Simulation summary

lead zirconium nitride PbZrN2 [No. 122], fixed BaZrN2 cell by r²SCANh -> calculated smallest direct gap 1.613 eV
Am2O2BrCl [P4mm], +2% biaxial strain in the (100) plane by r²SCAN (remark: doubtful) -> calculated band gap 0.0 eV